Computed values

r²SCAN run on Cu1 S2 Zn1 in R3m, rhombohedral finished: polarised reflectance contrast ΔR at 633 nm = 10 points, average interband ε2 from 800 to 2500 nm = 3.3, spectrally averaged (700–1350 nm) volume-normalised absorption of a small nanosphere in water = 11.5 μm² per μm³, spectrally averaged (400–700 nm) volume-normalised absorption of a small nanosphere in water = 3.4 μm² per μm³
GGA-PBEsol run on Ag4 Ba4 K2 Li2 Po3 Te9 in Pmm2, orthorhombic, wavelength: 633, thickness: 10 finished: polarised reflectance contrast ΔR at 633 nm = 18 points, red-green coordinate a* minus yellow-blue coordinate b* = 14
r²SCAN run on Ba1 La4 O6 in Cmcm, orthorhombic finished: polarised reflectance contrast ΔR at 633 nm = 27 points, average interband ε2 from 800 to 2500 nm = 10.1, spectrally averaged (700–1350 nm) volume-normalised absorption of a small nanosphere in water = 25.0 μm² per μm³, spectrally averaged (400–700 nm) volume-normalised absorption of a small nanosphere in water = 11.3 μm² per μm³
r²SCAN run on F1 Mg3 N3 Nb1 in Pmmm, orthorhombic finished: polarised reflectance contrast ΔR at 633 nm = 11 points, average interband ε2 from 800 to 2500 nm = 8.0, spectrally averaged (700–1350 nm) volume-normalised absorption of a small nanosphere in water = 23.6 μm² per μm³, spectrally averaged (400–700 nm) volume-normalised absorption of a small nanosphere in water = 3.3 μm² per μm³
r²SCAN run on Ag6 Al4 Ba1 Ge2 O12 in C2/m, monoclinic finished: polarised reflectance contrast ΔR at 633 nm = 58 points, average interband ε2 from 800 to 2500 nm = 0.0, spectrally averaged (700–1350 nm) volume-normalised absorption of a small nanosphere in water = 38.2 μm² per μm³, spectrally averaged (400–700 nm) volume-normalised absorption of a small nanosphere in water = 4.2 μm² per μm³
r²SCAN run on Mg3TaO2N2 in P4/mmm finished: polarised reflectance contrast ΔR at 633 nm = 72 points, average interband ε2 from 800 to 2500 nm = 1.0, spectrally averaged (700–1350 nm) volume-normalised absorption of a small nanosphere in water = 33.7 μm² per μm³, spectrally averaged (400–700 nm) volume-normalised absorption of a small nanosphere in water = 18.8 μm² per μm³
GGA-PBEsol run on Mo2C8O2NCl4 in Amm2, wavelength: 633, thickness: 10 finished: polarised reflectance contrast ΔR at 633 nm = 73 points
r²SCAN run on H3 Ni1 Sr1 in P6_3/mmc, hexagonal finished: polarised reflectance contrast ΔR at 633 nm = 5 points, average interband ε2 from 800 to 2500 nm = 12.1, spectrally averaged (700–1350 nm) volume-normalised absorption of a small nanosphere in water = 21.3 μm² per μm³, spectrally averaged (400–700 nm) volume-normalised absorption of a small nanosphere in water = 19.0 μm² per μm³